First-principles data

crystal & space group & system & method & remark & result \\
\hline
CaMg5Sn6 & - & (010) film, about 14 Å thick ({110} on the underlying tetragonal axes) & hybrid DFT (HSE06) & doubtful & density of states within about 0.2 eV of the Fermi level 0.380 states/eV per atom \\
InIr$_{2}$Mg & #225 & (110) face, 4.5 Å film & HISS & - & calculated band gap 0.00 eV \\
SrCaCu2O4 & I4/mmm & - & r²SCAN+D4 & doubtful: it includes the strain energy of another functional's geometry & energy of mixing from SrCuO2 and CaCuO2 in the P4/mmm structure 18.68 meV/atom \\
NiPt$_{4}$RuGe$_{4}$ & #38 & neutral point defect V$_{\mathrm{Ge}}$ (next to 2 Ni, 4 Pt and 2 Ru), 30-atom cell & DFT (PBEsol) & - & density of states within about 0.4 eV of the Fermi level 0.476 states/eV per atom \\